First-principles data

1. OH on the fluorinated (001) surface of monoclinic HfO₂ carrying 7.6 bridging F atoms per nm², non-dissociative adsorption, θ = 0.95 nm⁻²: r2SCAN+rVV10 (remark: one of several forms of this termination; the surface is metastable, as it has a lower form) min. d(O–Hf), adsorbate O to surface Hf 2.11 angstrom, largest change in oxygen-hydrogen bond length on adsorption -0.006 angstrom
2. the gas-phase dissociative ionization e⁻ + GaH2(SiMe3) → GaH2⁺ + SiMe3 + 2 e⁻: CCSD(T)//ωB97X-D3(BJ) (remark: not checked against measurements) E_th (thermochemical, 0 K) 9.98 eV
3. bare (111) face of copper, reaction [C4H9S]* + Hf(NMe2)4 → NMe2* + [C4H9S]Hf(NMe2)3* (Hf(NMe2)4 = tetrakis(dimethylamido)hafnium) at a full inhibitor layer of diethyl sulfide (bound by Et2S → C4H9S* + ½ H2; 2.7 per nm²), less one molecule per cell,, in-plane cell area 1.48 nm², pressure of the gas 10 Pa: transition-state theory on r2SCAN+rVV10 (remark: not checked against measurements; the product can fall back, so it assumes a further step that takes 1 s; with estimated vibrations) log₁₀ of the net reaction rate per surface site (s⁻¹) at 150 °C, side reactions ignored -22.0, log₁₀ of the net reaction rate per surface site (s⁻¹) at 250 °C, side reactions ignored -21.4, log₁₀ of the net reaction rate per surface site (s⁻¹) at 350 °C, side reactions ignored -20.9
4. H* on Si-terminated Mo₃Si(110), 1.5 × 10¹⁴ H atoms/cm², lowest-energy position: r2SCAN+rVV10 on rescaled rev-vdW-DF2 geometries (remark: the same calculation in rev-vdW-DF2 missed its lab check on pure metals) hydrogen adsorption energy E_ads referenced to gas-phase 1/2 H₂ (negative values are exothermic) -0.08 eV